DFT results

We ran r2SCAN+rVV10 on lithium tantalate (11$\bar{2}$0) covered by Pt$_{3}$Sn (111) and found that its equilibrium interface separation d$_{eq}$ is 1.98 Å.
We ran r2SCAN+rVV10 on calcium carbonate (10$\bar{1}$4) covered by Pt$_{3}$Sn (111) and found that its equilibrium interface separation d$_{eq}$ is 2.46 Å.
We ran r2SCAN+rVV10 on yttrium fluoride (010) covered by tantalum (110) and found that its equilibrium interface separation d$_{eq}$ is 2.27 Å.
We ran r2SCAN+rVV10 on lanthanum oxyorthosilicate (100) covered by cadmium (0001) and found that its equilibrium interface separation d$_{eq}$ is 2.85 Å.
We ran r2SCAN+rVV10 on hafnium silicate (101) covered by cobalt (0001) and found that its equilibrium interface separation d$_{eq}$ is 2.18 Å.
We ran r2SCAN+rVV10 on diamond-type carbon (110) covered by lead (111) and found that its equilibrium interface separation d$_{eq}$ is 2.07 Å.
We ran r2SCAN+rVV10 on tantalum(V) nitride (110) covered by strontium (111) and found that its equilibrium interface separation d$_{eq}$ is 1.68 Å.
When lanthanum scandate (001) covered by nickel (111) is calculated with r2SCAN+rVV10, the equilibrium interface separation d$_{eq}$ is 1.74 Å.
When Co(0001) on TiC(110) (rock salt structure) is calculated with r2SCAN+rVV10, the equilibrium interface separation d$_{eq}$ is 1.51 Å.
We ran r2SCAN+rVV10 on lanthanum phosphate (010) covered by antimony (0001) and found that its equilibrium interface separation d$_{eq}$ is 2.58 Å.
We ran r2SCAN+rVV10 on calcium fluoride (110) covered by niobium (110) and found that its equilibrium interface separation d$_{eq}$ is 2.46 Å.
We ran r2SCAN+rVV10 on lanthanum aluminate (10$\bar{1}$0) covered by platinum (001) and found that its equilibrium interface separation d$_{eq}$ is 1.86 Å.
When Ir(001) on PtSi(111) (MnP structure) is calculated with r2SCAN+rVV10, the equilibrium interface separation d$_{eq}$ is 1.87 Å.
We ran r2SCAN+rVV10 on Sr-terminated strontium hafnate (010) covered by silver (111) and found that its equilibrium interface separation d$_{eq}$ is 2.69 Å.
When tantalum(V) nitride (011) covered by nickel (111) is calculated with r2SCAN+rVV10, the equilibrium interface separation d$_{eq}$ is 1.17 Å.
When layered boron nitride-type boron nitride (0001) covered by CuZn (110) is calculated with r2SCAN+rVV10, the equilibrium interface separation d$_{eq}$ is 3.57 Å.
When Ag(001) on GaN(10−10) (wurtzite structure) is calculated with r2SCAN+rVV10, the equilibrium interface separation d$_{eq}$ is 2.20 Å.
We ran r2SCAN+rVV10 on WSi-terminated pentatungsten trisilicide (110) covered by molybdenum (110) and found that its equilibrium interface separation d$_{eq}$ is 2.00 Å.
We ran r2SCAN+rVV10 on gallium nitride (10$\bar{1}$0) covered by Cu$_{3}$Au (111) and found that its equilibrium interface separation d$_{eq}$ is 2.11 Å.
When calcium fluoride (111) covered by silver (111) is calculated with r2SCAN+rVV10, the equilibrium interface separation d$_{eq}$ is 2.71 Å.
When Ag(001) on PbF2(111) (fluorite structure) is calculated with r2SCAN+rVV10, the equilibrium interface separation d$_{eq}$ is 2.38 Å.
We ran r2SCAN+rVV10 on Pd(111) on BaWO4(001) (scheelite structure) and found that its equilibrium interface separation d$_{eq}$ is 2.27 Å.
When BaO-terminated barium zirconate (001) covered by indium (101) is calculated with r2SCAN+rVV10, the equilibrium interface separation d$_{eq}$ is 2.85 Å.
When Os(0001) on GaN(10−10) (wurtzite structure) is calculated with r2SCAN+rVV10, the equilibrium interface separation d$_{eq}$ is 1.96 Å.